First-principles data

We ran HSE06 on platinum on the zinc site (Pt_Zn) in zinc blende ZnSe [F-43m] and found that its shortest Pt–Se bond length, q = -2 is 2.38 Å and its Δr(Pt) from the lattice site, q = -2 is 1.18 Å.

When platinum on the germanium site (Pt_Ge) in cristobalite-like germanium diselenide [I-42d] is calculated with HSE06, the shortest Pt–Se bond length, q = -2 is 2.44 Å, the Δr(Pt) from the lattice site, q = -2 is 0.04 Å, the shortest Pt–Se bond length, q = -3 is 2.44 Å, the Δr(Pt) from the lattice site, q = -3 is 0.62 Å, the shortest Pt–Se bond length, q = -4 is 2.45 Å and the Δr(Pt) from the lattice site, q = -4 is 0.80 Å.